Simulation summary

With LAK on r2SCAN geometries, we obtain for an O atom (bonded to 3 In and 1 Zn; 3.53 Å from the defect) at interstitial H (charge -1; as a hydroxyl; nearest metals Zn at 2.5 Å, In at 2.5 Å, In at 2.7 Å, Zn at 2.7 Å and Zn at 2.8 Å) in amorphous InGaZnO4 (cooled at 270 K/ps) (remark: such values missed their lab check; a learned potential made the glass; the structure isn't a minimum in HSE06; it may ionize in a larger cell; metals trap two of the electrons, and in HSE06 such forms are almost never as stable as charge +1; includes a lasting rearrangement of the glass) a ¹⁷O quadrupolar coupling constant C_Q of 2.34 MHz. With r2SCAN+rVV10, we obtain for the etch step Cl2(g) → Cl (on a further Si) + Cl (on a further Si), with the surface's Si-Si parted (the first reaction of Cl2 near the Si-Si back bond of (*Si)SiF3; once the site has reacted with 2 F2) on dimerized Si(100)-(2×1) with one terminal Si-F bond per dimer atom (1.18 nm² surface cell) (remark: its k-points omit Γ, so the gap may be too wide) a calculated electronic gap of the starting thin slab model, counting surface states of 1.63 eV, a calculated transition-state bandgap of the thin slab with surface states of 1.29 eV and a calculated thin-slab band gap including surface states with the products adsorbed of 1.68 eV. With ωB97M-V//PBE0-D3(BJ), we obtain for the gas-phase reaction GeMe3(StBu) → GeMe3(SH) + Me2C=CH2 (remark: not checked against measurements) a one-step enthalpy of the transition state relative to the reactants at 298 K of 241.7 kJ mol⁻¹, a Δ‡G (one step, 298 K, 1 bar) of 235 kJ mol⁻¹, a Δ‡G (one step, 500 K, 1 bar) of 232 kJ mol⁻¹ and a Δ‡G (one step, 700 K, 1 bar) of 230 kJ mol⁻¹. Calculations on interstitial S in alpha-quartz SiO2 (P3221) (minimum-energy geometry along the jump path) with DFT-PBEsol (remark: a rival form or path lies close; not checked against measurements) yield a lowest principal value of the force dipole tensor at defect charge q = -2, Fermi level at the top of the valence band (positive when it dilates the crystal) of 2.4 eV, an elastic dipole tensor, middle principal component, q = -2, E_F at VBM, positive if the defect expands the lattice of 5.4 eV and a highest principal component of the elastic dipole tensor, P_max (charge state -2, Fermi level at the valence band maximum, positive for expansion of the host) of 10.4 eV. Calculations on gaseous TaF(NH2) (name: amidofluorotantalum) with ωB97X-D3(BJ) (remark: a ground state's spin is unsure) yield a zero-point energy E_ZP of 0.704 eV, a minimum harmonic frequency ω_min of 120 1/cm and a highest harmonic vibrational frequency of 3669 1/cm. Calculations on an O atom (bonded to 3 In and 1 Zn; 3.36 Å from the defect) at an O vacancy (charge 0; the missing O was bonded to 1 In and 2 Ga; nearest metals In at 1.4 Å, Ga at 2.0 Å, Ga at 2.5 Å, Zn at 3.5 Å and Ga at 3.5 Å) in amorphous oxide with a metal composition of In:Ga:Zn = 2:3:1 with LAK on r2SCAN geometries (remark: such values missed their lab check; a learned potential made the glass) yield a ¹⁷O quadrupolar coupling constant C_Q of 0.96 MHz. Calculations on antipolar orthorhombic (Pbca) HfO2 with Y on 12.5% of the cation sites and compensating vacancies on 3.12% of the O sites, with the dopants filling adjacent cation planes in turn, normal to the polar phase's a axis (Hf28Y4O62 supercell, zero stress) with DFT-PBEsol yield a shortest edge length of the pseudo-cubic unit cell of 5.051 Å, an intermediate pseudocubic lattice parameter of 5.090 Å and a max(a_pc, b_pc, c_pc) of 5.230 Å. With DFT-r2SCAN, we obtain for the Σ5 (001) twist grain boundary in bcc Nb a radius of the largest sphere that contains no nucleus of 2.20 Å. With r2SCAN+rVV10, we obtain for the reaction Si-N + H2 → Si-H + H-N of one molecule with one Si-N bond in amorphous SiBCN with 8 at.% H (Si28B24N54C8H10 model) (single representative site, r(Si–N) = 1.75 Å, 4 N on the attacked Si, 1 B + 2 Si on the leaving N, angles to the bond 109°/129°) (remark: this method missed its lab check on reaction energies; the glass is a bond-switching model; other bonds change too; this glass's gap and easiest reactions may be those of defects; the attacked bond doesn't fully break) a ΔG of reaction at 25 °C, 1 bar per gas of 2.64 eV, a ΔG of reaction at 400 °C, 1 bar per gas of 3.17 eV and a ΔG of reaction at 900 °C, 1 bar per gas of 3.90 eV. With ωB97M-V/SMD//B3LYP-D4, we obtain for the oxidation of the Ge–H bond in the SiGe cluster model Ge(SiH3)F2–H by H2O2 in aqueous solution (3 more waters included explicitly, 1 mol dm⁻³ etchant, oxidation proceeds stepwise) (remark: this method missed its lab check; probably too high, as this functional overestimates saddles with a long O-O bond; ωB97M-V's barriers for Ge and SiGe are far above those from measured etch rates) an activation free energy at 25 °C (largest rise from the reactants or any earlier minimum) of 131.4 kJ mol⁻¹, a log10 of the pseudo-first-order Eyring rate constant per bond in s⁻¹ at 25 °C and 1 mol/L etchant of -10.2 and a dilute-limit log k at 25 °C (k = second-order Eyring rate constant per bond in M⁻¹ s⁻¹) of -10.2. With rev-vdW-DF2, we obtain for TaBr5 on the Al-terminated (110) surface of Al3Ta precovered with 7.2 Br/nm² (surface cell area 1.4 nm²) (remark: the surface itself rearranges; may include a further rebuilding of the surface) a sum of net atomic Bader charges over the adsorbate of -0.01 e, a work function shift upon adsorption of -0.08 eV and a maximum harmonic vibrational wavenumber of the adsorbate of 273 1/cm. With transition-state theory with Eckart tunneling on r2SCAN-D4//ωB97X-D3(BJ), we obtain for the Cu + SiCl4 product channel of the gas-phase CuCl + SiCl3 reaction (remark: not checked against measurements; in ωB97M-V at 300 °C it's limited by collisions, so only an upper bound; overstated, as the saddle lies below the reactants) a common logarithm of the high-pressure limiting rate coefficient in cm³ molecule⁻¹ s⁻¹ at 100 °C of -9.5, a common logarithm of the high-pressure limiting rate coefficient in cm³ molecule⁻¹ s⁻¹ at 200 °C of -9.5, a common logarithm of the high-pressure limiting rate coefficient in cm³ molecule⁻¹ s⁻¹ at 300 °C of -9.4 and a common logarithm of the high-pressure limiting rate coefficient in cm³ molecule⁻¹ s⁻¹ at 400 °C of -9.4.